Computed values

AcLaSeTe3Tl2 [No. 12], (001) plane strained biaxially by -0.5%; PET-OMat-S (machine-learned potential); E_strain: 0.255 meV/atom; mean biaxial stress (tension positive): -0.222 GPa
C7Si9 [No. 160]; r2SCAN+rVV10 (remark: doubtful); mean density of states in a window of roughly ±0.4 eV centred on E_F: 0.208 states/eV per atom